Calculated properties

Task: estimate the r2SCAN+rVV10//rev-vdW-DF2 result for the reaction O2* → 2 O* on Sc/Si-terminated ScSi(010) (axes c < a < b) (remark: not checked against measurements; the program warned about an electronic state).
Answer: reaction energy (each species adsorbed separately) -4.09 eV

Task: estimate the HSE06 (partly with r2SCAN force constants) + T-matrix and Boltzmann transport result for a substitutional B atom (B_{C}) in diamond (carbon) (charge -1, defect conc. 1E20 cm-3, w/o free-carrier scattering) (remark: the same calculation in r2SCAN missed its lab check on dopants that give free carriers).
Answer: lattice thermal conductivity at 300 K (free paths limited by boundaries to 20 nm) 78.1 W/(m K), lattice thermal conductivity at 300 K (free paths limited by boundaries to 100 nm) 308 W/(m K) and lattice thermal conductivity at 300 K (free paths limited by boundaries to 1000 nm) 1140 W/(m K)

Task: estimate the ωB97X-D3(BJ) result for gaseous SiO(OH)2⁺ (doublet, cation of: dihydroxooxosilicon).
Answer: zero-point energy 0.850 eV, lowest harmonic wavenumber 257 cm-1 and highest harmonic wavenumber 3847 cm-1

Task: estimate the r2SCAN+rVV10 result for the reaction Zr* + 4 F* + H(Me2amd)(g) → ZrF3(Me2amd)(g) + HF(g) (Me2amd = N,N'-dimethylacetamidinate) at the added Zr atom (originally bonded to 6 F) on β-ZrF₄(100) slab with one ZrF₄ unit added (1.54 nm² surface cell) (remark: this method missed its lab check on which materials etch).
Answer: overall reaction energy per atom removed 2.33 eV

Task: estimate the r2SCAN with HSE06 band edges + a hydrogenic model with r2SCAN's band mass result for interstitial Si in beta-Ga2O3 (C2/m) (remark: a lower state may be missing; the host's gap may be too narrow).
Answer: transition level above valence band (+2/+1) 4.08 eV, transition level below conduction band (+2/+1) 0.12 eV, transition level above valence band (+1/0) 4.17 eV and transition level below conduction band (+1/0) 0.03 eV

Task: estimate the DFT (r2SCAN) result for an O atom (neighbours Ga at 1.88 Å (which has 4 O), Zn at 1.88 Å (3 O), Zn at 2.02 Å (4 O); 3.17 Å from the defect) at an O vacancy (charge +1; the missing O was bonded to 3 In and 1 Zn; nearest metals In at 2.0 Å, Zn at 2.0 Å, In at 2.4 Å, In at 2.8 Å and Zn at 3.7 Å) in a-In–Ga–Zn–O with cation ratio In:Ga:Zn = 1:1:2 (remark: a learned potential made the glass; this form is never the stable one in HSE06).
Answer: net s spin on the atom (in its PAW sphere) 0.006 electrons and net p spin on the atom (in its PAW sphere) 0.051 electrons

Task: estimate the harmonic transition-state theory on r2SCAN+rVV10//rev-vdW-DF2 result for Pt(CH₃)₂(a) → Pt(CH₂)(CH₃)(a) + H(a) on the Pt(111) facet (remark: the same calculation in rev-vdW-DF2 missed its lab check on barriers; a stray imaginary mode, so a lower structure may lie near).
Answer: log10 of the forward rate constant in s⁻¹ (200 °C) 8.9, log10 of the forward rate constant in s⁻¹ (300 °C) 9.5, log10 of the forward rate constant in s⁻¹ (400 °C) 9.9 and log10 of the backward rate constant in s⁻¹ (300 °C, per site at unit coverages) 5.1

Q: What does DFT (r2SCAN) give for an O atom (bonded to 3 Ga; 3.60 Å from the defect) at interstitial H (charge +1; as a hydroxyl; nearest metals Zn at 2.5 Å, In at 2.5 Å, Ga at 2.5 Å, Zn at 2.6 Å and In at 2.7 Å) in amorphous In-Ga-Zn oxide (In:Ga:Zn = 1:3:2) (remark: not checked against measurements; a learned potential made the glass; without the cell's charged background, about 0.2 eV higher per unit of positive charge; with the core hole its sign may differ)?
A: The initial-state O 1s binding-energy shift (relative to its element's mean in the defect-free film) is 0.10 eV and the initial-state O 1s binding-energy shift (relative to the same atom without the defect) is -0.23 eV.

Task: estimate the r2SCAN+rVV10 result for one Mg atom on free-standing graphene with a single C vacancy (where it lands, in a periodic sheet of 71 atoms).
Answer: work function (on the atom's side) 3.64 eV

Task: estimate the r2SCAN on r2SCAN+rVV10 geometries result for the reaction Si-N + NH3 → Si-NH2 + H-N of one molecule with one Si-N bond in a-SiCN:H with 21 at.% H (modeled as Si₄₆N₃₂C₂₆H₂₈) (local environment of one typical 1.73 Å bond: 1 H, 2 N and 1 C around the attacked Si, 3 Si around the departing N, with angles of 123° and 126° to the bond at the latter) (remark: not checked against measurements; the glass is a bond-switching model; other bonds change too; this glass's gap and easiest reactions may be those of defects).
Answer: energy of the molecule beside the bond before it reacts (relative to the free gas and the empty glass) 2.03 eV

Q: What does hybrid DFT (HSE06) give for an As dangling bond (backed by one As, one Ga and one In) with added H near the interface of Al2O3 on As-terminated In0.5Ga0.5As(001) (0.9 Å deep in In₀.₅Ga₀.₅As, interface 1, top As-terminated In₀.₅Ga₀.₅As(001)/Al₂O₃ interface) (remark: one site in one model; shallow levels aren't counted; a lower structure may be missing)?
A: The stable charge across the gap of In0.5Ga0.5As is 0.00 e.

Task: estimate the ωB97M-V//ωB97X-D3(BJ) result for the gas-phase dissociation GaH2Ph⁻ → GaHPh⁻ + H (remark: not checked against measurements).
Answer: dissociation energy at 0 K 2.44 eV